Calculated properties

We ran PBE on a neutral Nb vacancy in NbWS4 in P-6m2 (24-atom cell, from the pure elements) (remark: doubtful: it includes the strain energy of another functional's geometry) and found that its energy of formation is 5.28 eV.